Computed values

AlGaB2N4 in Cm; DFT-r2SCAN; hole effective mass m_h* harmonically averaged over directions: 0.808 m₀
In2SbAsS6 in Pmn21; DFT-PBEsol; hole effective mass m_h* harmonically averaged over directions: 0.895 m₀; G_VRH: 13.14 GPa; VRH Young's modulus: 33.71 GPa; ν (Hill average): 0.283; polycrystalline longitudinal sound velocity: 3.127 km/s
NiSe6IBr in P1; rVV10; hole effective mass m_h* harmonically averaged over directions: 1.167 m₀; G_VRH: 11.20 GPa; VRH Young's modulus: 28.72 GPa; Γ-point frequency of the computational cell's topmost phonon branch: 274.6 cm-1; ΔE_mix vs. P-1 NiSe6Br2 and P-1 NiSe6I2: 2.530 meV atom⁻¹; ν (Hill average): 0.282
MgCd2Hg2S5 in R3m; DFT-PBEsol; hole effective mass m_h* harmonically averaged over directions: 0.181 m₀; G_VRH: 16.82 GPa; VRH Young's modulus: 46.15 GPa; second-order elastic constant C11: 89.19 GPa; second-order elastic constant C12: 49.35 GPa
ZrSrAs2O8 in C2/m; TM (remark: doubtful); hole effective mass m_h* harmonically averaged over directions: 4.002 m₀
SnPb2MgSe4 in C2/m; DFT (LDA) (remark: doubtful: the gap is so narrow that the bands may be inverted); hole effective mass m_h* harmonically averaged over directions: 0.151 m₀
NbTl2KSe4 in I-42m; rMGGAC; hole effective mass m_h* harmonically averaged over directions: 0.575 m₀
CaSc2TiO6 in R3; r2SCAN+D3(BJ)-ATM; hole effective mass m_h* harmonically averaged over directions: 2.052 m₀
Sn5SSe2Te2 in R3m; DFT-r2SCAN (remark: doubtful: the gap is so narrow that the bands may be inverted); hole effective mass m_h* harmonically averaged over directions: 2.037 m₀
TaNbSb2O10 in Amm2; DFT-PBEsol (remark: doubtful); hole effective mass m_h* harmonically averaged over directions: 6.383 m₀
Au2MgSiTe4 in I-42m; DFT-r2SCAN (remark: doubtful: the gap is so narrow that the bands may be inverted); hole effective mass m_h* harmonically averaged over directions: 0.093 m₀
AgRbSe in P4/nmm; AM05 (remark: doubtful); hole effective mass m_h* harmonically averaged over directions: 0.742 m₀
TiGeO4 in I-4m2, (001) in-plane biaxial strain of +2.4%, no out-of-plane cell relaxation; rev-vdW-DF2 (remark: doubtful); hole effective mass m_h* harmonically averaged over directions: 2.476 m₀
Cs2AuI in P4/mmm; DFT-r2SCAN; hole effective mass m_h* harmonically averaged over directions: 0.557 m₀
KRb2BP2 in I4/mmm; DFT-r2SCAN (remark: doubtful); hole effective mass m_h* harmonically averaged over directions: 1.265 m₀
LaKGeF6 in P3; DFT-r2SCAN; hole effective mass m_h* harmonically averaged over directions: 2.736 m₀; G_VRH: 22.99 GPa; VRH Young's modulus: 58.10 GPa; second-order elastic constant C11: 73.65 GPa; second-order elastic constant C12: 25.92 GPa
W2TiS5Te in Cm; r2SCAN+D3(BJ) (remark: doubtful: the gap is so narrow that the bands may be inverted); hole effective mass m_h* harmonically averaged over directions: 1.178 m₀
Al2AsSb in I-42d; rSCAN; hole effective mass m_h* harmonically averaged over directions: 0.270 m₀
Al6Mn3VNb2 in Imm2; LAK (remark: doubtful); hole effective mass m_h* harmonically averaged over directions: 0.504 m₀
InPS2Se2 in P1; N12 (remark: doubtful); hole effective mass m_h* harmonically averaged over directions: 0.849 m₀
CsLiCdSe2 in I-4m2; LAK; hole effective mass m_h* harmonically averaged over directions: 0.752 m₀
Zn4Hg3Te7 in I-4m2; TASK; hole effective mass m_h* harmonically averaged over directions: 0.177 m₀
Li2SiSSe2 in Imm2; TPSS; hole effective mass m_h* harmonically averaged over directions: 0.742 m₀
Zn2SnSe2S2 in C2; PBEsol+U; hole effective mass m_h* harmonically averaged over directions: 0.382 m₀
Mg4CdS5 in I-4m2; mBJ; hole effective mass m_h* harmonically averaged over directions: 1.169 m₀
Ca2HgP2 in I4/mmm; LAK; hole effective mass m_h* harmonically averaged over directions: 0.452 m₀
PbSrNa2I6 in R3; TASK; hole effective mass m_h* harmonically averaged over directions: 2.173 m₀
Zn2CdMg2Se5 in I-4m2; DFT-PBEsol; hole effective mass m_h* harmonically averaged over directions: 0.324 m₀; G_VRH: 18.90 GPa; VRH Young's modulus: 50.82 GPa; second-order elastic constant C11: 86.67 GPa; second-order elastic constant C12: 29.55 GPa
Pb3S2BrCl in Cm; DFT-PBEsol; hole effective mass m_h* harmonically averaged over directions: 0.373 m₀; G_VRH: 7.47 GPa; VRH Young's modulus: 19.78 GPa; Γ-point frequency of the computational cell's topmost phonon branch: 236.0 cm-1; ΔE_mix vs. C2/m Pb3S2Br2 and C2/m Pb3S2Cl2: 0.968 meV atom⁻¹; ν (Hill average): 0.324
CrNa2OCl5 in Cm; DFT-PBEsol (remark: doubtful); hole effective mass m_h* harmonically averaged over directions: 5.951 m₀
GeSi4C4Sn in I-4; DFT-HSE06 (remark: doubtful); hole effective mass m_h* harmonically averaged over directions: 0.679 m₀
Cd2ZnTe3 in Cmc21; DFT-PBEsol; hole effective mass m_h* harmonically averaged over directions: 0.184 m₀; G_VRH: 16.41 GPa; VRH Young's modulus: 43.78 GPa; Γ-point frequency of the computational cell's topmost phonon branch: 176.6 cm-1; ΔE_mix vs. P63mc ZnTe and P63mc CdTe: 1.889 meV atom⁻¹; ν (Hill average): 0.334